DFT-HSE06 predicts that W$_3$B$_2$ [#127] has a calculated energy band gap of 0.00 eV.

DFT-PBEsol gives Vac$_\text{As}^{×}$ in La$_6$As$_2$P$_3$S [#12] (36-atom supercell, elemental reference states) an E$_f$ of 3.30 eV.

DFT-PBEsol predicts that Nb5MoSn2 [P-4m2] has a mean density of states in a window of roughly ±0.4 eV centred on E$_F$ of 0.999 states/eV per atom.

DFT-r2SCAN predicts that the GaZnIr$_2$(110) surface [#123] (d$_{slab}$ = 8.5 Å) has a mean density of states in a window of roughly ±0.2 eV centred on E$_F$ of 0.491 states/eV per atom.

DFT-PBEsol gives Y4Pd2Ag [R-3m] a lowest q = 0 optical phonon frequency ν$_{opt}$ (minus sign if imaginary) of 72.02 cm^-1.

DFT-r2SCAN gives TaSi$_2$ [#153] a unit-cell parameter a of 4.778 Å and a unit-cell parameter c of 6.559 Å.

rVV10 gives VSe$_2$ [#64] a unit-cell parameter a of 3.389 Å, a unit cell dimension b of 5.850 Å, a unit-cell parameter c of 25.45 Å, a crystal density of 5.499 g/cm³, a mean nearest-neighbor separation of 2.524 Å and an average spacing between neighboring layers of 6.363 Å.

DFT-HSE06 predicts that the AlMg$_3$Sr$_4$(110) surface [#123] (d$_{slab}$ = 14.3 Å) (remark: doubtful: it includes the strain energy of another functional's geometry) has a surface formation energy of 0.52 J m-2.

BEEF-vdW gives H$_\text{i}^{×}$ in ZnCu$_6$Ni [#123] (simulation box of 32 atoms) a mean density of states in a window of roughly ±0.4 eV centred on E$_F$ of 0.333 states/eV per atom.

DFT (LDA) gives the Au$_2$PdTi(001) surface [#59] (d$_{slab}$ = 9.9 Å) (remark: doubtful: it includes the strain energy of another functional's geometry) a surface formation energy of 1.95 J m-2.

vdW-DF2 gives Ge$_2$BiSbS$_2$Te$_3$ [#8] (remark: doubtful: it includes the strain energy of another functional's geometry) a Ge$_2$Bi$_2$S$_2$Te$_3$–Ge$_2$Sb$_2$S$_2$Te$_3$ mixing energy (R3m endmembers as reference) of -0.484 meV atom⁻¹.

BLYP predicts that a neutral Cu vacancy in SrMg3Cu [P21/m] (60-atom cell, from the pure elements) (remark: doubtful: it includes the strain energy of another functional's geometry) has an E$_f$ of 0.64 eV.

DFT-r2SCAN predicts that the AuPdPt$_4$(101) surface [#123] (d$_{slab}$ = 10.8 Å) has a WF of 5.21 eV.

AM05 predicts that Ga$_\text{In}$ (site 4 of 4) in In$_2$BAs$_3$ [#156] (1 of 16 replaced) (remark: doubtful: it includes the strain energy of another functional's geometry) has a substitution energy E$_{sub}$ of -0.47 eV.

DFT-HSE06 predicts that Ba substituting for Sr (site 3 of 3) in Sr3CaRu2O9 [P21/c] (1 in 12) (remark: not the ground state) has a calculated largest spacing between adjacent energy levels near the Fermi level of 1.925 eV, a calculated occupied-unoccupied gap of 1.925 eV, a total magnetic moment per cell of 24 Bohr magnetons and a maximum local spin moment of 2.130 Bohr magnetons.

DFT-HSE06 predicts that the Sr$_3$GeO(001) surface [#62] (d$_{slab}$ = 10.6 Å) has a calculated energy band gap of 0.34 eV.

WC gives InPd$_2$BaGe [#129] a mean density of states in a window of roughly ±0.2 eV centred on E$_F$ of 0.625 states/eV per atom.

MS1 gives Nb2Mn3Al [P63/mmc] a mean density of states in a window of roughly ±0.4 eV centred on E$_F$ of 0.871 states/eV per atom, a degree of spin polarisation around E$_F$ of 21.41 % and a maximum local spin moment of 1.328 Bohr magnetons.

DFT-PBEsol predicts that YMg$_2$As$_2$ [#164] has a mean density of states in a window of roughly ±0.2 eV centred on E$_F$ of 0.336 states/eV per atom, a G$_H$ of 38.88 GPa, a polycrystalline Young's modulus (Hill) of 98.13 GPa, an elastic modulus C$_{11}$ of 111.9 GPa, an elastic modulus C$_{12}$ of 48.80 GPa and an elastic modulus C$_{13}$ of 46.84 GPa.

N12 gives Au substituting for In in corundum-type In2O3 [R-3c] (6.25% Au) a calculated occupied-unoccupied gap of 0.318 eV.

DFT-PBEsol gives Ni substituting for Fe in MnFe2Pt [I4/mmm] (1 in 18) (remark: not the ground state) a mean density of states in a window of roughly ±0.4 eV centred on E$_F$ of 1.179 states/eV per atom, a degree of spin polarisation around E$_F$ of 0.97 %, a total magnetic moment per cell of 75.22 Bohr magnetons and a maximum local spin moment of 3.107 Bohr magnetons.

PBEsol+D3(BJ) gives the (010) surface of Ga3NP2 [Imm2] (16.4 Å film) a calculated direct band gap of 0.278 eV.

DFT-PBEsol predicts that Gd$_2$Cl$_3$ [#12] has a maximum local spin moment of 6.910 Bohr magnetons. When Gd2Cl3 (phase not stated) is measured, the ordered moment is 5.5 μB (single crystal, for Gd, Gd1 site (octahedra bases), not saturated at 14.5 K, neutron diffraction).

DFT-r2SCAN predicts that Al$_2$Ga$_4$AsSb$_5$ [#5] has an E$_{form}$ of -0.27 eV atom⁻¹.

SevenNet-0 (machine-learned potential) predicts that Ga$_4$AlMn$_3$Co$_8$ [#221] has a bulk modulus B of 189 GPa.

TM gives Bi$_\text{Sb}$ in Zr$_5$GeSb$_3$ [#193] (1 of 12 replaced) a mean density of states in a window of roughly ±0.4 eV centred on E$_F$ of 0.483 states/eV per atom.

SevenNet-0 (machine-learned potential) gives In$_6$Ni$_3$Pd [#156] a lowest q = 0 optical phonon frequency ν$_{opt}$ (minus sign if imaginary) of 39.94 cm^-1.

DFT-PBEsol predicts that InAuMgCa [#36] has a mean density of states in a window of roughly ±0.2 eV centred on E$_F$ of 0.431 states/eV per atom.

DFT-HSE06 predicts that the AuCsSe$_2$S(001) surface [#15] (d$_{slab}$ = 14.1 Å) has a calculated direct band gap of 2.652 eV.

MACE-MPA-0 (machine-learned potential) gives a neutral Pu vacancy (15-fold site) in PuB2C [R-3m] (24-atom cell, from the pure elements) an E$_f$ of 4.17 eV.

r²SCAN+rVV10 predicts that Sn$_3$Ni$_2$IrLa$_3$ [#189] has a calculated energy band gap of 0.00 eV.

DFT-r2SCAN predicts that the K$_2$N$_2$F(010) surface [#12] (d$_{slab}$ = 7.6 Å) has a surface formation energy of 0.32 J m-2.